With r2SCAN+U, with HSE06's ε∞, we obtain for Na9Li3Fe6(PO4)8 (space group R3) a static k value of 8.0.

Calculations on LuScO3 (space group P63cm) with PBE0 yield a static k value of 15.3.

With r²SCAN, we obtain for Al$_2$O$_{13}$Si$_2$Ti$_3$ (space group P312, #149) a static k value of 25.4.

With r2SCAN+U, with HSE06's ε∞, we obtain for CuNa$_2$O$_4$Ti (space group P$\bar{1}$, #2) a static k value of 22.5.

With r2SCANh, we obtain for Al$_2$AsGa$_2$Sb$_3$ (space group P$\bar{4}$m2, #115) a static k value of 12.6.

With r2SCANh, we obtain for STe$_2$Zn$_3$ (space group P2$_1$, #4) a static k value of 9.6.

Calculations on Sr2Bi2ZnTi3O12 (space group Cm) with r²SCAN yield a static k value of 22.1.

With r²SCAN, we obtain for Ba$_2$MoO$_5$ (space group Pna2$_1$, #33) a static k value of 21.8.

Calculations on NaBa4Be2Zr2B6O18Cl3 (space group P42nm) with r²SCAN yield a static k value of 11.0.

With PBEsol+U, we obtain for Cr$_2$O$_5$Ti (space group C2/c, #15) a static k value of 41.4.

With r²SCAN, we obtain for AlF$_5$Mg (space group C2/c, #15) a static k value of 7.8.

With PBEsol+U, we obtain for Mn3TiO8 (space group P-1) a static k value of 27.5.